First-principles data

compound & symmetry & system & theory & remark & result \\
\hline
GaSb & - & (100) film, about 14 Å thick & vdW-DF3-opt1 & - & density of states within about 0.2 eV of the Fermi level 0.441 states/eV per atom \\
monoclinic Sn2FeMn3F12 & C2, no. 5 & - & DFT-HSE06 & - & magnetic moment 1.06 μB/atom \\
tetragonal Ga3Au4La2Sb & P-4m2, no. 115 & neutral antisite gallium on the gold sublattice (Ga_Au) (site 2 of 3), 30 atoms per supercell, pure elements as reference & BEEF-vdW & doubtful: it includes the strain energy of another functional's geometry & formation energy 0.00 eV \\
orthorhombic MoTaHf2Si2 & Pmn2_1, no. 31 & (100) surface plane, 5.3 Å thin film & DFT-HSE06 & - & density of states within about 0.2 eV of the Fermi level 0.598 states/eV per atom \\